{"compound": "gamma TiAl", "method": "DFT-PBEsol", "unit cell dimension a [angstrom]": 2.795, "cell parameter along the c axis [angstrom]": 4.037, "experiment": "TiAl (tetragonal P4/mmm): a = 2.826, c = 4.074 Å (phase in multiphase Dy-doped Ti-Al alloy, XRD Rietveld refinement)"}
{"compound": "WSiGe", "space_group": "Pmmn", "system": "(010) surface, 16.0 Å film", "method": "DFT-PBE", "density of states N(E) averaged over approximately EF ± 0.2 eV [states/eV per atom]": 0.532}
{"compound": "Ti₂GeO₆", "space_group": "#5", "method": "DFT-PBE", "V/N [Å³ per atom]": 18}
{"compound": "Ga2Te3", "space_group": "Cc", "method": "DFT-PBE", "V/N [Å³ per atom]": 33}
{"compound": "PtTe", "space_group": "#166", "system": "neutral antisite tellurium on the platinum sublattice (TePt), 28-site supercell, μ_Pt at the Pt-rich limit", "method": "DFT-PBE", "remark": "doubtful: it includes the strain energy of another functional's geometry", "formation enthalpy [eV]": 1.8}
{"compound": "Zr₂Pt₂GeSi", "space_group": "#160", "system": "gold on the platinum site (AuPt) (next to 1 Ge, 3 Si and 4 Zr), sublattice concentration 1/8", "method": "DFT-PBE", "unit cell dimension a [angstrom]": 4.372, "cell parameter along the c axis [angstrom]": 21.41, "average distance from the impurity site to the 8 nearest atoms [angstrom]": 2.717, "relative change in volume per atom [%]": 0.782}
{"compound": "(112̄0)-oriented CoNiSi₄ surface", "space_group": "#166", "system": "7.5 Å thick film", "method": "SevenNet-l3i5 (machine-learned potential)", "surface energy [J/m^2]": 1.4}
{"compound": "Zr₄CN₃", "space_group": "#10", "method": "DFT-PBEsol", "density of states N(E) averaged over approximately EF ± 0.4 eV [states/eV per atom]": 0.278}